Simulation summary

neutral Sb atom interacting with a neutral Os atom in vacuum, lowest electronic state found, relative to the separate atoms by scalar-relativistic ωB97M-V (remark: not checked against measurements; lacks spin-orbit coupling, which matters here) → interaction energy (1.8 Å apart) 6.315 eV, interaction energy (2 Å apart) 0.314 eV, interaction energy (2.2 Å apart) -1.643 eV
neutral C atom interacting with a neutral Lu atom in vacuum, lowest electronic state found, relative to the separate atoms by scalar-relativistic MP2 (remark: not checked against measurements) → interaction energy (1.2 Å apart) 11.96 eV, interaction energy (1.4 Å apart) 2.369 eV, interaction energy (1.5 Å apart) 0.089 eV, interaction energy (1.6 Å apart) -1.283 eV
an isolated pair of neutral O and Na atoms, lowest electronic state found, relative to the separate atoms by scalar-relativistic MP2 (remark: not checked against measurements; less sure, as one determinant describes the pair poorly) → interaction energy (1.1 Å apart) 15.02 eV
neutral H atom interacting with a neutral Re atom in vacuum, lowest electronic state found, relative to the separate atoms by scalar-relativistic MP2 (remark: not checked against measurements; lacks spin-orbit coupling, which matters here) → interaction energy (0.45 Å apart) 177.9 eV, interaction energy (0.5 Å apart) 130.7 eV, interaction energy (0.6 Å apart) 72.83 eV, interaction energy (0.7 Å apart) 41.86 eV, interaction energy (0.8 Å apart) 24.33 eV, interaction energy (0.9 Å apart) 13.88 eV
neutral Xe atom interacting with a neutral Hf atom in vacuum, lowest electronic state found, relative to the separate atoms by scalar-relativistic Hartree-Fock (remark: not checked against measurements) → interaction energy (0.9 Å apart) 484.0 eV, interaction energy (1 Å apart) 316.7 eV, interaction energy (1.1 Å apart) 212.7 eV
neutral Ru atom interacting with a neutral Pb atom in vacuum, lowest electronic state found, relative to the separate atoms by scalar-relativistic Hartree-Fock (remark: not checked against measurements; lacks spin-orbit coupling, which matters here) → interaction energy (1.1 Å apart) 200.6 eV, interaction energy (1.2 Å apart) 133.8 eV, interaction energy (1.3 Å apart) 90.10 eV, interaction energy (1.4 Å apart) 61.15 eV, interaction energy (1.5 Å apart) 41.36 eV, interaction energy (1.6 Å apart) 27.89 eV
an isolated pair of neutral Sn and Hg atoms, lowest electronic state found, relative to the separate atoms by scalar-relativistic Hartree-Fock (remark: not checked against measurements) → interaction energy (0.4 Å apart) 8690.0 eV, interaction energy (0.45 Å apart) 6072.7 eV, interaction energy (0.5 Å apart) 4396.9 eV, interaction energy (0.6 Å apart) 2475.3 eV, interaction energy (0.7 Å apart) 1438.3 eV, interaction energy (0.8 Å apart) 859.2 eV
an isolated pair of neutral Na and Te atoms, lowest electronic state found, relative to the separate atoms by scalar-relativistic LDA (remark: not checked against measurements) → interaction energy (2.2 Å apart) -1.294 eV, interaction energy (2.4 Å apart) -2.141 eV
neutral H atom interacting with a neutral Lu atom in vacuum, lowest electronic state found, relative to the separate atoms by scalar-relativistic r2SCAN (remark: not checked against measurements) → interaction energy (0.07 Å apart) 7825.2 eV, interaction energy (0.1 Å apart) 4466.6 eV, interaction energy (0.125 Å apart) 3068.6 eV, interaction energy (0.15 Å apart) 2211.0 eV, interaction energy (0.2 Å apart) 1239.9 eV, interaction energy (0.25 Å apart) 749.4 eV
neutral O atom interacting with a neutral Pb atom in vacuum, lowest electronic state found, relative to the separate atoms by scalar-relativistic CCSD(T) (remark: not checked against measurements) → interaction energy (0.35 Å apart) 2798.7 eV, interaction energy (0.4 Å apart) 1965.2 eV, interaction energy (0.45 Å apart) 1419.5 eV, interaction energy (0.5 Å apart) 1043.1 eV, interaction energy (0.6 Å apart) 583.2 eV, interaction energy (0.7 Å apart) 340.4 eV
neutral Na atom interacting with a neutral V atom in vacuum, lowest electronic state found, relative to the separate atoms by scalar-relativistic r2SCAN (remark: not checked against measurements) → interaction energy (0.15 Å apart) 8953.5 eV, interaction energy (0.2 Å apart) 5116.7 eV, interaction energy (0.25 Å apart) 3200.0 eV, interaction energy (0.3 Å apart) 2158.9 eV, interaction energy (0.35 Å apart) 1533.4 eV, interaction energy (0.4 Å apart) 1080.6 eV
neutral Mg atom interacting with a neutral Y atom in vacuum, lowest electronic state found, relative to the separate atoms by scalar-relativistic LDA (remark: not checked against measurements) → interaction energy (1.1 Å apart) 66.93 eV, interaction energy (1.2 Å apart) 46.49 eV, interaction energy (1.3 Å apart) 32.15 eV, interaction energy (1.4 Å apart) 22.44 eV, interaction energy (1.5 Å apart) 15.72 eV, interaction energy (1.6 Å apart) 11.20 eV
neutral V atom interacting with a neutral Cs atom in vacuum, lowest electronic state found, relative to the separate atoms by scalar-relativistic r2SCAN (remark: not checked against measurements; r2SCAN's free V atom has a configuration that isn't the lowest in CCSD(T)) → interaction energy (1.6 Å apart) 16.43 eV, interaction energy (1.8 Å apart) 7.303 eV, interaction energy (2 Å apart) 3.020 eV, interaction energy (2.2 Å apart) 0.935 eV, interaction energy (2.4 Å apart) 0.044 eV, interaction energy (2.6 Å apart) -0.306 eV
neutral Li atom interacting with a neutral Co atom in vacuum, lowest electronic state found, relative to the separate atoms by scalar-relativistic PBE0 (remark: not checked against measurements) → interaction energy (0.3 Å apart) 706.6 eV, interaction energy (0.35 Å apart) 475.9 eV, interaction energy (0.4 Å apart) 333.0 eV, interaction energy (0.45 Å apart) 241.0 eV, interaction energy (0.5 Å apart) 178.9 eV, interaction energy (0.6 Å apart) 102.8 eV
neutral K atom interacting with a neutral Fe atom in vacuum, lowest electronic state found, relative to the separate atoms by scalar-relativistic PBE0 (remark: not checked against measurements) → interaction energy (0.2 Å apart) 9365.2 eV, interaction energy (0.25 Å apart) 5845.0 eV, interaction energy (0.3 Å apart) 3795.0 eV, interaction energy (0.35 Å apart) 2540.9 eV, interaction energy (0.4 Å apart) 1766.1 eV, interaction energy (0.45 Å apart) 1274.9 eV
neutral Y atom interacting with a neutral Tl atom in vacuum, lowest electronic state found, relative to the separate atoms by scalar-relativistic MP2 (remark: not checked against measurements; lacks spin-orbit coupling, which matters here) → interaction energy (1.1 Å apart) 179.8 eV, interaction energy (1.2 Å apart) 119.5 eV, interaction energy (1.3 Å apart) 80.82 eV, interaction energy (1.4 Å apart) 55.31 eV, interaction energy (1.5 Å apart) 38.13 eV, interaction energy (1.6 Å apart) 26.36 eV
an isolated pair of neutral Na and Ta atoms, lowest electronic state found, relative to the separate atoms by scalar-relativistic MP2 (remark: not checked against measurements) → interaction energy (0.25 Å apart) 7658.6 eV, interaction energy (0.3 Å apart) 4891.9 eV, interaction energy (0.35 Å apart) 3241.1 eV, interaction energy (0.4 Å apart) 2238.9 eV, interaction energy (0.45 Å apart) 1596.7 eV, interaction energy (0.5 Å apart) 1160.3 eV
an isolated pair of neutral Cs and Pb atoms, lowest electronic state found, relative to the separate atoms by scalar-relativistic MP2 (remark: not checked against measurements) → interaction energy (0.45 Å apart) 6650.7 eV, interaction energy (0.5 Å apart) 4847.5 eV, interaction energy (0.6 Å apart) 2714.8 eV, interaction energy (0.7 Å apart) 1589.2 eV, interaction energy (0.8 Å apart) 981.7 eV, interaction energy (0.9 Å apart) 621.4 eV
an isolated pair of neutral Si and W atoms, lowest electronic state found, relative to the separate atoms by scalar-relativistic r2SCAN (remark: not checked against measurements) → interaction energy (0.6 Å apart) 802.9 eV, interaction energy (0.7 Å apart) 472.2 eV, interaction energy (0.8 Å apart) 293.1 eV
neutral As atom interacting with a neutral Se atom in vacuum, lowest electronic state found, relative to the separate atoms by scalar-relativistic Hartree-Fock (remark: not checked against measurements) → interaction energy (1.2 Å apart) 54.66 eV, interaction energy (1.3 Å apart) 35.43 eV, interaction energy (1.4 Å apart) 22.36 eV, interaction energy (1.5 Å apart) 13.53 eV, interaction energy (1.6 Å apart) 7.663 eV, interaction energy (1.8 Å apart) 1.514 eV
neutral S atom interacting with a neutral Ru atom in vacuum, lowest electronic state found, relative to the separate atoms by scalar-relativistic PBE0 (remark: not checked against measurements) → interaction energy (0.6 Å apart) 738.8 eV, interaction energy (0.7 Å apart) 448.8 eV, interaction energy (0.8 Å apart) 277.9 eV, interaction energy (0.9 Å apart) 168.2 eV, interaction energy (1 Å apart) 100.9 eV, interaction energy (1.1 Å apart) 61.08 eV
neutral C atom interacting with a neutral Ni atom in vacuum, lowest electronic state found, relative to the separate atoms by scalar-relativistic CCSD(T) (remark: not checked against measurements) → interaction energy (0.35 Å apart) 944.8 eV, interaction energy (0.4 Å apart) 676.5 eV, interaction energy (0.45 Å apart) 489.3 eV, interaction energy (0.5 Å apart) 352.9 eV, interaction energy (0.6 Å apart) 180.0 eV, interaction energy (0.7 Å apart) 94.16 eV
neutral Mn atom interacting with a neutral Pb atom in vacuum, lowest electronic state found, relative to the separate atoms by scalar-relativistic MP2 (remark: not checked against measurements; lacks spin-orbit coupling, which matters here) → interaction energy (1 Å apart) 193.0 eV, interaction energy (1.1 Å apart) 127.6 eV, interaction energy (1.2 Å apart) 86.27 eV, interaction energy (1.3 Å apart) 57.06 eV, interaction energy (1.4 Å apart) 37.88 eV, interaction energy (1.5 Å apart) 26.23 eV
neutral B atom interacting with a neutral Tl atom in vacuum, lowest electronic state found, relative to the separate atoms by scalar-relativistic PBE0 (remark: not checked against measurements) → interaction energy (0.5 Å apart) 674.7 eV, interaction energy (0.6 Å apart) 389.2 eV, interaction energy (0.7 Å apart) 228.3 eV